compound & symmetry & case & method & remark & result \\
\hline
Bi3SbTe6 & No. 166 & Na interstitial (Na_i), chemically ordered alloy, growth conditions giving the lowest formation energy, Δμ(Na) = -1.78 eV with respect to elemental Na & r2SCAN+rVV10 with HSE06 band edges + a hydrogenic model with r2SCAN's band mass & a lower state may be missing; not checked against measurements & formation energy (charge 0, Fermi level at VBM) 0.95 eV \\
cubic La2O3 & - & Ru interstitial (Ru_i), atoms exchanged with reservoirs of the pure elements & DFT-HSE06 & a lower state may be missing; an unsure finite-size correction; a hybrid suits this metal reservoir poorly; not checked against measurements & formation energy (charge +5, Fermi level at VBM) -6.75 eV \\
orthorhombic Sb2S3 & - & substitutional Ag impurity at the Sb site (Ag_Sb), Wyckoff position 4c, coordinated by 6 S at an average distance of 2.84 Å, most favourable growth conditions, Δμ_Ag = -0.23 eV and Δμ_Sb = -0.76 eV relative to the elemental phases & r2SCAN+rVV10 with HSE06 band edges & a lower state may be missing; not checked against measurements & formation energy (charge +2, Fermi level at VBM) 0.31 eV; formation energy (charge 0, Fermi level at VBM) 1.00 eV; formation energy (charge -2, Fermi level at VBM) 2.04 eV; formation energy (charge -4, Fermi level at VBM) 5.32 eV; formation energy ΔE_f with the Fermi level at the center of the bandgap 0.21 eV \\
ordered Sc0.125Al0.875N & No. 8 & substitutional K impurity at the Al site (K_Al), atomically ordered alloy, substitution at the 2a Wyckoff site, 4 neighbouring N atoms, average site–N distance 1.91 Å, atoms exchanged with the pure elements & DFT-HSE06 & not checked against measurements & formation energy (charge +2, Fermi level at VBM) 7.49 eV; formation energy (charge +1, Fermi level at VBM) 7.92 eV \\
cubic Sc2O3 & No. 206 & Ru interstitial (Ru_i), atoms exchanged with reservoirs of the pure elements & DFT-HSE06 & a lower state may be missing; a hybrid suits this metal reservoir poorly; not checked against measurements & formation energy (charge 0, Fermi level at VBM) 5.87 eV \\
CdI2-type HfS2 & - & substitutional Mo impurity at the Hf site (Mo_Hf), dopant-favourable growth limit, (Δμ_Mo, Δμ_Hf) = (-2.67, -5.1) eV with respect to the elements & r2SCAN+rVV10 with HSE06 band edges & not checked against measurements & formation energy (charge +2, Fermi level at VBM) 0.88 eV; formation energy (charge +1, Fermi level at VBM) 1.16 eV; formation energy (charge 0, Fermi level at VBM) 1.59 eV \\
Si2CN4 & Aea2 & Rh on Si's site, with the pure elements as reservoirs & DFT-HSE06 & a hybrid suits this metal reservoir poorly; not checked against measurements & formation energy (charge -4, Fermi level at VBM) 23.11 eV \\
ordered GeSe0.25S0.75 & No. 2 & substitutional Al impurity at the Ge site (Al_Ge), ordered alloy phase, Wyckoff 2i, CN = 3 (S), d_avg = 2.44 Å, growth giving the lowest defect E_f, element-referenced chemical potentials Al: -2.25 eV, Ge: 0 eV & r2SCAN+rVV10 with HSE06 band edges & not checked against measurements & formation energy (charge +1, Fermi level at VBM) 1.06 eV; formation energy (charge 0, Fermi level at VBM) 1.74 eV; formation energy (charge -1, Fermi level at VBM) 2.58 eV; formation energy ΔE_f with the Fermi level at the center of the bandgap 1.74 eV \\